Calculated properties

Compound, Case, Theory, Remark, Energy of the molecule beside the bond before it reacts (relative to the free gas and the empty glass) [eV]
amorphous WO3, "reaction W-O + H2 → W-H + H-O of one molecule with one W-O bond, at one 2.02 Å bond picked as typical, with the attacked W bonded to 5 O, and the leaving O to 2 W at an angle of 170° to the bond", r²SCAN on r²SCAN+rVV10 geometries, "not checked against measurements; a learned potential made the glass; its cells are open ones, with large voids; the search is unsure in glasses with a metal", -0.05
Ta2O5 in non-crystalline form, "reaction Ta-O + H2S → Ta-SH + H-O of one molecule with one Ta-O bond, single typical site: bond length 1.9 Å, Ta under attack with 6 O neighbors, departing O with 2 Ta neighbors and a bond angle of 141°", r²SCAN on r²SCAN+rVV10 geometries, not checked against measurements; a learned potential made the glass; other bonds change too; the search is unsure in glasses with a metal, 2.12
a-SiOCN containing 11 at.% H (Si40O40N18C10H14 cell), "reaction Si-O + HCl → Si-Cl + H-O of one molecule with one Si-O bond, local environment of one typical 1.66 Å bond: 2 O, 1 N and 1 C around the attacked Si, 2 Si around the departing O, with a 120° bond angle at the latter", PBE0-D3(BJ) on r²SCAN+rVV10 geometries, not checked against measurements; the glass is a bond-switching model, -0.12
LaAlO3 in non-crystalline form, "reaction Al-O + H2 → Al-H + H-O of one molecule with one Al-O bond, for cleavage of one typical Al–O bond of length 1.76 Å, Al center bound to 4 O, departing O bound to 2 Al and 1 La, angles at O of 113° and 125° to the bond", PBE0-D3(BJ) on r²SCAN+rVV10 geometries, not checked against measurements; a learned potential made the glass; other bonds change too; the search is unsure in glasses with a metal, 0.91
GeSe2 in non-crystalline form, "reaction Ge-Se + HBr → Ge-Br + H-Se of one molecule with one Ge-Se bond, one site chosen for a low-lying TS, d(Ge–Se) = 2.39 Å, ∠Ge–Se–Ge = 103°, 4 Se on the attacked Ge, 2 Ge on the leaving Se", rev-vdW-DF2 on r²SCAN+rVV10 geometries, not checked against measurements; a learned potential made the glass; counted from a lower form of the glass, -0.35
ZnSnO3 in non-crystalline form, "reaction Zn-O + H2O → Zn-OH + H-O of one molecule with one Zn-O bond, at one 1.98 Å bond picked for a low product, with the attacked Zn bonded to 5 O, and the leaving O to 2 Zn and 2 Sn at angles of 94°, 102° and 108° to the bond", r²SCAN+rVV10, not checked against measurements; a learned potential made the glass; the search is unsure in glasses with a metal, -0.60
organosilicate glass (SiCOH) with CH2 as a quarter of its bridges (modelled as Si32C16O48H32), "reaction Si-C + CH3OH → Si-OCH3 + H-C of one molecule with one Si-C bond, at one 1.86 Å bond picked for a low transition state, with the attacked Si bonded to 3 O and 1 C, and the leaving C to 2 H and 2 Si at angles of 110°, 110° and 112° to the bond", rev-vdW-DF2 on r²SCAN+rVV10 geometries, not checked against measurements; the glass is a bond-switching model, -0.39
hydrogenated amorphous silicon-carbon alloy (a-SiC:H) with 42 at.% H (model composition Si40C44H60), "reaction Si-C + H2S → Si-SH + H-C of one molecule with one Si-C bond, at a 1.86 Å scissile bond chosen as representative, where the attacked silicon has 1 H and 3 C ligands and the leaving carbon binds 4 Si, its other bonds at 95°, 104° and 109° to this one", PBE0-D3(BJ) on r²SCAN+rVV10 geometries, not checked against measurements; the glass is a bond-switching model, 0.27
phosphosilicate glass (PSG) with P:Si = 1:8 (Si32P4O74 model), "reaction P-O + H2S → P-SH + H-O of one molecule with one P-O bond, one scissile bond (1.58 Å, chosen for a low TS), attacked P center bound to 4 O, leaving-group O to 1 P and 1 Si at 143° to the scissile bond", PBE0-D3(BJ) on r²SCAN+rVV10 geometries, not checked against measurements; the glass is a bond-switching model, -0.46
InGaZnO4 in non-crystalline form, "reaction Zn-O + NH3 → Zn-NH2 + H-O of one molecule with one Zn-O bond, at one 1.97 Å bond picked for a low transition state, with the attacked Zn bonded to 5 O, and the leaving O to 2 Zn, 1 Ga and 1 In at angles of 91°, 104° and 148° to the bond", rev-vdW-DF2 on r²SCAN+rVV10 geometries, not checked against measurements; a learned potential made the glass; other bonds change too; the search is unsure in glasses with a metal; includes a lasting rearrangement of the glass, -0.54
hydrogen-free silicon oxycarbide glass with 9 atomic percent carbon (simulated as Si42C10O64), "reaction Si-C + CH3OH → Si-OCH3 + H-C of one molecule with one Si-C bond, r(Si–C) = 1.97 Å, one bond chosen for a low product energy, attacked SiO_3C_1, leaving CSi_4, angles to the bond 100°, 110°, 111°", rev-vdW-DF2 on r²SCAN+rVV10 geometries, not checked against measurements; the glass is a bond-switching model; other bonds change too, -0.59
organosilicate glass (SiCOH) with CH3/Si = 1/3 (Si30C10O55H30 model), "reaction Si-CH3 + HBr → Si-Br + CH4 of one molecule with one Si-CH3 bond, at a typical Si–C linkage of 1.83 Å, target Si bonded to 3 O and 1 C, leaving C to 3 H and 1 Si, with Si–C–X angles of 110°, 111° and 111°", PBE0-D3(BJ) on r²SCAN+rVV10 geometries, not checked against measurements; the glass is a bond-switching model, -0.12
TiO2 in non-crystalline form, "reaction Ti-O + H2S → Ti-SH + H-O of one molecule with one Ti-O bond, for one representative 2.17 Å Ti–O bond, attacked Ti coordinated by 6 O, leaving O by 3 Ti, at 102° and 112° to the breaking bond", r²SCAN+rVV10, not checked against measurements; a learned potential made the glass; other bonds change too; the search is unsure in glasses with a metal; includes a lasting rearrangement of the glass, 3.59
Zr2Al2O7 in non-crystalline form, "reaction Zr-O + NH3 → Zr-NH2 + H-O of one molecule with one Zr-O bond, one scissile bond of 2.17 Å picked for a low-energy TS, attacked Zr centre bearing 7 O, departing O bearing 1 Al and 2 Zr at 99° and 138° to the scissile bond", r²SCAN on r²SCAN+rVV10 geometries, not checked against measurements; a learned potential made the glass; the search is unsure in glasses with a metal, 0.10
Y2O3 in non-crystalline form, "reaction Y-O + H2 → Y-H + H-O of one molecule with one Y-O bond, for one 2.29 Å Y–O bond chosen for its low-energy transition state, attacked Y coordinated by 6 O, leaving O by 3 Y, Y–O–Y angles 104° and 151° to that bond", rev-vdW-DF2 on r²SCAN+rVV10 geometries, not checked against measurements; a learned potential made the glass; the search is unsure in glasses with a metal, 0.30
As2Se3 in non-crystalline form, "reaction As-As + HCl → As-Cl + H-As of one molecule with one As-As bond, at a representative 2.52 Å bond whose attacked As binds 2 Se and 1 As and whose leaving As binds 2 Se and 1 As at 93° and 106° to the bond", r²SCAN on r²SCAN+rVV10 geometries, not checked against measurements; a learned potential made the glass, 0.02
amorphous Hf2Si2O5N2, "reaction Hf-N + HCl → Hf-Cl + H-N of one molecule with one Hf-N bond, at one 2.12 Å bond picked for a low transition state, with the attacked Hf bonded to 3 O and 2 N, and the leaving N to 1 Si and 2 Hf at angles of 99° and 135° to the bond", r²SCAN+rVV10, not checked against measurements; a learned potential made the glass; the search is unsure in glasses with a metal, 0.25
amorphous GeSe, "reaction Ge-Se + NH3 → Ge-NH2 + H-Se of one molecule with one Ge-Se bond, at one 2.4 Å bond picked as typical, with the attacked Ge bonded to 2 Se and 2 Ge, and the leaving Se to 2 Ge at an angle of 94° to the bond", PBE0-D3(BJ) on r²SCAN+rVV10 geometries, not checked against measurements; a learned potential made the glass; other bonds change too, 0.09
Si2N2O in non-crystalline form, "reaction Si-N + H2S → Si-SH + H-N of one molecule with one Si-N bond, for one typical Si–N bond of length 1.69 Å, Si bound to 3 N and 1 O, departing N bound to 3 Si, Si–N–Si angles of 121° and 139° to this bond", r²SCAN on r²SCAN+rVV10 geometries, not checked against measurements; a learned potential made the glass; other bonds change too, 3.24